Simulation summary

## BaSr₃BiSb (Imm2, #44)
LAK results
remark: doubtful: it includes the strain energy of another functional's geometry
enthalpy of mixing ΔH_mix from the I4mm end members Ba₄BiSb and Sr₄BiSb: 53.20 meV atom⁻¹